First-principles data

trigonal Mo2S2Se4Ti (P3m1, No. 156)
functional: r2SCAN+rVV10
interband ε2 (3 eV): 13
interband ε2 (5 eV): 12

trigonal PtRhSb2 (P-3m1, No. 164)
functional: r2SCAN meta-GGA
interband ε2 (3 eV): 8.5
interband ε2 (5 eV): 10

tetragonal Hf2Ru3Y (P4/mmm, No. 123)
functional: r2SCAN meta-GGA
interband ε2 (3 eV): 13
interband ε2 (5 eV): 12

monoclinic Al3Ca2GaIr2 (Cm, No. 8)
functional: r2SCAN meta-GGA
interband ε2 (0.5 eV): 48
interband ε2 (0.75 eV): 35
interband ε2 (1 eV): 24
interband ε2 (1.25 eV): 21
interband ε2 (1.5 eV): 20
interband ε2 (2 eV): 9.3

Co2PdP (Cmcm)
functional: r2SCAN meta-GGA
interband ε2 (0.5 eV): 42
interband ε2 (0.75 eV): 39
interband ε2 (1 eV): 35
interband ε2 (1.25 eV): 31
interband ε2 (1.5 eV): 28
interband ε2 (2 eV): 21

tetragonal Nb2Pt9Sc (P4/mmm, No. 123)
functional: r2SCAN meta-GGA
interband ε2 (0.5 eV): 36
interband ε2 (0.75 eV): 22
interband ε2 (1 eV): 36
interband ε2 (1.25 eV): 35
interband ε2 (1.5 eV): 29
interband ε2 (2 eV): 36

monoclinic Cu6PdPt5 (P2/m, No. 10)
functional: r2SCAN meta-GGA
interband ε2 (0.5 eV): 54
interband ε2 (0.75 eV): 42
interband ε2 (1 eV): 33
interband ε2 (1.25 eV): 29
interband ε2 (1.5 eV): 23
interband ε2 (2 eV): 16

monoclinic BHf4Se5 (C2/m, No. 12)
functional: r2SCAN meta-GGA
interband ε2 (0.5 eV): 2.7
interband ε2 (0.75 eV): 0.89
interband ε2 (1 eV): 1.4
interband ε2 (1.25 eV): 3.0
interband ε2 (1.5 eV): 10
interband ε2 (2 eV): 10